Simulation summary

DFT-r2SCAN predicts that Al3Ga2P3Se3 (Pmm2) has a formation energy of -0.77 eV per atom.

DFT-PBEsol predicts that Co7Ge (Fm-3m) has a bulk modulus of 235 GPa.